The S_N-V_N associate in zinc-blende boron nitride (charge +1, spin 1/2, about Cs symmetry, nucleus: B with 4 N at 1.55 to 1.56 Å, 2.48 Å from the atom with the most spin, mean of 3 alike) was studied in r2SCAN on HSE06 geometries (remark: a lower, rearranged state exists), where its e²qQ/h for ¹¹B equals 0.27 MHz and its Voronoi spin population of the atom equals 0.008 electrons.